How well do first-principles methods describe cristobalite-type GeO2 (P41212)?

Lattice constant a
- calculated, HSE06: 5.094 Å
- calculated, r2SCAN: 4.983 Å
- calculated, PBE: 5.094 Å
- calculated, PBEsol: 4.981 Å
- experiment: 4.99 Å (α-cristobalite type)

Lattice constant c
- calculated, r2SCAN: 7.113 Å
- calculated, PBEsol: 7.185 Å
- calculated, PBE: 7.305 Å
- calculated, HSE06: 7.224 Å
- experiment: 7.06 Å (α-cristobalite type)